{"compound": "Mg₃N₂", "space_group": "R3̄", "method": "r²SCAN", "energy of formation [eV/atom]": -0.72, "experimental value": "Mg3N2 (cubic, Ia-3): formation enthalpy -461 kJ/mol"}
{"compound": "Gd₇Ti₅O₂₀", "space_group": "Pm", "method": "r²SCAN", "density [g/cm³]": 6.37, "energy above competing phases [meV/atom]": 39, "cohesive energy [eV/atom]": 6.96}
{"compound": "wurtzite-derived ZnTiN₂", "method": "HSE06 (on a learned potential's structures, which DFT didn't relax again where its forces were small, with any size correction from that potential's own relaxations, and in HSE06's lattice)", "migration barrier for interstitial Cu along the easiest path, by HSE06 [eV]": 0.31}
{"compound": "SrTi₃O₇", "space_group": "P2₁/m", "system": "(100) slab", "method": "r²SCAN", "ionization energy [eV]": 6.92}
{"compound": "GaN", "space_group": "Pm-3n", "system": "(110) surface", "method": "r²SCAN", "ionization energy [eV]": 5.75, "experimental value": "GaN (P63mc): ionisation energy 7.5 eV (p-type; sum of electron affinity and band gap)"}
{"compound": "Ca₈Ti₇H₄O₂₀", "space_group": "P1", "method": "r2SCAN+U", "shear modulus [GPa]": 69, "Young's modulus [GPa]": 174}
{"compound": "CsTaO₃", "space_group": "Pbcm", "system": "(120) slab", "method": "r²SCAN", "surface energy [J/m2]": 0.25}
{"compound": "Ti₃(AsO₄)₄", "space_group": "Fd3̄", "method": "HSE", "theoretical band gap [eV]": 4.89}